Relaxed structures from a DFT study of CH3CCH3 adsorbed on Al-terminated NiAl(100)

They can include metastable forms and reference structures, such as a clean host or a free molecule. Learned potentials proposed many of the starting structures, and made any amorphous part.

A slab (Al48C3H6Ni36), relaxed in rev-vdW-DF2 with the first 48 atoms held:
93
Lattice="10.3862 0 0 -3.9947 9.5872 0 0 0 27.5" pbc="T T F"
Al 1.997 0.4 6
Al 5.992 1.198 6
Al -0.399 1.997 6
Al 3.595 2.796 6
Al 7.59 3.595 6
Al 1.198 4.394 6
Al 5.193 5.193 6
Al -1.198 5.992 6
Al 2.796 6.791 6
Al 6.791 7.59 6
Al 0.399 8.389 6
Al 4.394 9.188 6
Ni 0 0 7.44
Ni 3.995 0.799 7.44
Ni 7.989 1.598 7.44
Ni 1.598 2.397 7.44
Ni 5.593 3.196 7.44
Ni -0.799 3.995 7.44
Ni 3.196 4.794 7.44
Ni 7.19 5.593 7.44
Ni 0.799 6.392 7.44
Ni 4.794 7.19 7.44
Ni -1.598 7.989 7.44
Ni 2.397 8.788 7.44
Al 1.997 0.4 8.881
Al 5.992 1.198 8.881
Al -0.399 1.997 8.881
Al 3.595 2.796 8.881
Al 7.59 3.595 8.881
Al 1.198 4.394 8.881
Al 5.193 5.193 8.881
Al -1.198 5.992 8.881
Al 2.796 6.791 8.881
Al 6.791 7.59 8.881
Al 0.399 8.389 8.881
Al 4.394 9.188 8.881
Ni 0 0 10.321
Ni 3.995 0.799 10.321
Ni 7.989 1.598 10.321
Ni 1.598 2.397 10.321
Ni 5.593 3.196 10.321
Ni -0.799 3.995 10.321
Ni 3.196 4.794 10.321
Ni 7.19 5.593 10.321
Ni 0.799 6.392 10.321
Ni 4.794 7.19 10.321
Ni -1.598 7.989 10.321
Ni 2.397 8.788 10.321
Al 2.014 0.424 11.787
Al 5.998 1.196 11.763
Al -0.357 1.999 11.775
Al 3.596 2.797 11.776
Al 7.594 3.59 11.762
Al 1.194 4.4 11.763
Al 5.192 5.192 11.776
Al -1.241 5.991 11.775
Al 2.79 6.793 11.763
Al 6.774 7.565 11.788
Al 0.385 8.429 11.775
Al 4.409 9.147 11.775
Ni 8.086 1.533 13.227
Ni 5.58 3.203 13.205
Ni -0.799 3.994 13.227
Ni 3.208 4.786 13.205
Ni 0.703 6.457 13.227
Ni -1.628 8.012 13.223
Ni 2.397 8.788 13.226
Ni -3.963 9.566 13.223
Ni 3.998 0.913 13.359
Ni 1.699 2.444 13.355
Ni 7.088 5.545 13.354
Ni 4.79 7.076 13.359
Al 6.066 1.202 14.546
Al 7.614 3.526 14.545
Al 1.173 4.464 14.545
Al 2.723 6.788 14.546
Al 1.993 0.394 14.648
Al -0.345 1.996 14.608
Al -1.254 5.993 14.608
Al 6.796 7.596 14.648
Al 0.378 8.44 14.608
Al 4.416 9.136 14.608
Al 3.649 2.882 14.839
Al 5.139 5.106 14.839
C 4.393 3.994 16.41
H 6.213 2.778 16.772
H 2.575 5.214 16.773
C 5.415 3.314 17.321
C 3.372 4.677 17.321
H 4.937 2.568 17.985
H 2.863 3.946 17.978
H 5.923 4.047 17.977
H 3.853 5.422 17.984

A slab (Al48C3H6Ni36), relaxed in rev-vdW-DF2 with the first 48 atoms held:
93
Lattice="10.3862 0 0 -3.9947 9.5872 0 0 0 27.5" pbc="T T F"
Al 1.997 0.4 6
Al 5.992 1.198 6
Al -0.399 1.997 6
Al 3.595 2.796 6
Al 7.59 3.595 6
Al 1.198 4.394 6
Al 5.193 5.193 6
Al -1.198 5.992 6
Al 2.796 6.791 6
Al 6.791 7.59 6
Al 0.399 8.389 6
Al 4.394 9.188 6
Ni 0 0 7.44
Ni 3.995 0.799 7.44
Ni 7.989 1.598 7.44
Ni 1.598 2.397 7.44
Ni 5.593 3.196 7.44
Ni -0.799 3.995 7.44
Ni 3.196 4.794 7.44
Ni 7.19 5.593 7.44
Ni 0.799 6.392 7.44
Ni 4.794 7.19 7.44
Ni -1.598 7.989 7.44
Ni 2.397 8.788 7.44
Al 1.997 0.4 8.881
Al 5.992 1.198 8.881
Al -0.399 1.997 8.881
Al 3.595 2.796 8.881
Al 7.59 3.595 8.881
Al 1.198 4.394 8.881
Al 5.193 5.193 8.881
Al -1.198 5.992 8.881
Al 2.796 6.791 8.881
Al 6.791 7.59 8.881
Al 0.399 8.389 8.881
Al 4.394 9.188 8.881
Ni 0 0 10.321
Ni 3.995 0.799 10.321
Ni 7.989 1.598 10.321
Ni 1.598 2.397 10.321
Ni 5.593 3.196 10.321
Ni -0.799 3.995 10.321
Ni 3.196 4.794 10.321
Ni 7.19 5.593 10.321
Ni 0.799 6.392 10.321
Ni 4.794 7.19 10.321
Ni -1.598 7.989 10.321
Ni 2.397 8.788 10.321
Al 5.207 5.184 11.745
Al 2.783 6.801 11.745
Al 2.006 0.393 11.799
Al 5.991 1.198 11.795
Al -0.409 2.003 11.799
Al 3.601 2.783 11.757
Al 7.614 3.579 11.79
Al 1.184 4.394 11.757
Al -1.199 5.992 11.795
Al 6.805 7.589 11.757
Al 0.375 8.405 11.791
Al 4.388 9.2 11.757
Ni 1.599 2.399 13.199
Ni 5.6 3.205 13.21
Ni 3.222 4.834 13.188
Ni 7.188 5.583 13.215
Ni 0.804 6.401 13.21
Ni 4.766 7.15 13.186
Ni 2.388 8.783 13.215
Ni 6.39 9.586 13.199
Ni 3.937 0.785 13.386
Ni 8.043 1.608 13.381
Ni -0.789 3.938 13.383
Ni -1.61 8.045 13.386
Al 3.598 2.851 14.542
Al 1.248 4.418 14.542
Al 6.738 7.567 14.543
Al 4.392 9.132 14.542
Al 5.99 1.201 14.615
Al 5.194 5.192 14.622
Al -1.196 5.992 14.616
Al 2.795 6.792 14.621
Al 7.551 3.619 14.66
Al 0.437 8.361 14.661
Al 1.913 0.456 14.82
Al -0.32 1.942 14.817
C 0.794 1.2 16.39
H 2.002 3.024 16.754
H 5.977 8.96 16.758
C 0.114 0.179 17.304
C 1.471 2.223 17.303
H 9.75 0.659 17.961
H 2.22 1.746 17.964
H 0.738 2.726 17.962
H -3.148 9.267 17.967

A slab (Al48C3H6Ni36), relaxed in rev-vdW-DF2 with the first 48 atoms held:
93
Lattice="10.3862 0 0 -3.9947 9.5872 0 0 0 27.5" pbc="T T F"
Al 1.997 0.4 6
Al 5.992 1.198 6
Al -0.399 1.997 6
Al 3.595 2.796 6
Al 7.59 3.595 6
Al 1.198 4.394 6
Al 5.193 5.193 6
Al -1.198 5.992 6
Al 2.796 6.791 6
Al 6.791 7.59 6
Al 0.399 8.389 6
Al 4.394 9.188 6
Ni 0 0 7.44
Ni 3.995 0.799 7.44
Ni 7.989 1.598 7.44
Ni 1.598 2.397 7.44
Ni 5.593 3.196 7.44
Ni -0.799 3.995 7.44
Ni 3.196 4.794 7.44
Ni 7.19 5.593 7.44
Ni 0.799 6.392 7.44
Ni 4.794 7.19 7.44
Ni -1.598 7.989 7.44
Ni 2.397 8.788 7.44
Al 1.997 0.4 8.881
Al 5.992 1.198 8.881
Al -0.399 1.997 8.881
Al 3.595 2.796 8.881
Al 7.59 3.595 8.881
Al 1.198 4.394 8.881
Al 5.193 5.193 8.881
Al -1.198 5.992 8.881
Al 2.796 6.791 8.881
Al 6.791 7.59 8.881
Al 0.399 8.389 8.881
Al 4.394 9.188 8.881
Ni 0 0 10.321
Ni 3.995 0.799 10.321
Ni 7.989 1.598 10.321
Ni 1.598 2.397 10.321
Ni 5.593 3.196 10.321
Ni -0.799 3.995 10.321
Ni 3.196 4.794 10.321
Ni 7.19 5.593 10.321
Ni 0.799 6.392 10.321
Ni 4.794 7.19 10.321
Ni -1.598 7.989 10.321
Ni 2.397 8.788 10.321
Al 1.997 0.4 11.786
Al 5.985 1.204 11.756
Al -0.39 1.998 11.775
Al 3.592 2.8 11.776
Al 7.603 3.596 11.771
Al 1.206 4.393 11.771
Al 5.193 5.193 11.766
Al -1.206 5.994 11.772
Al 2.784 6.79 11.771
Al 6.795 7.586 11.776
Al 0.39 8.388 11.775
Al 4.402 9.183 11.756
Ni 3.997 0.815 13.23
Ni 7.974 1.585 13.199
Ni 3.22 4.808 13.238
Ni 7.167 5.578 13.238
Ni 2.412 8.802 13.199
Ni 6.39 9.57 13.23
Ni 1.594 2.404 13.316
Ni 5.617 3.195 13.256
Ni -0.751 3.995 13.279
Ni 0.752 6.392 13.279
Ni 4.77 7.191 13.256
Ni -1.594 7.982 13.316
Al 1.998 0.4 14.648
Al 6.001 1.19 14.615
Al -0.434 1.961 14.617
Al 3.624 2.801 14.621
Al 7.62 3.571 14.619
Al 1.253 4.415 14.623
Al 5.193 5.193 14.636
Al -1.252 5.971 14.625
Al 2.767 6.816 14.619
Al 6.762 7.585 14.622
Al 0.435 8.425 14.617
Al 4.385 9.196 14.615
H 1.077 4.45 16.692
H -1.059 5.927 16.703
H -0.241 3.439 17.35
H 0.264 6.928 17.364
C 0.587 4.099 17.717
C -0.564 6.268 17.729
H 1.336 3.474 18.224
H -1.309 6.889 18.245
C 0.011 5.179 18.441
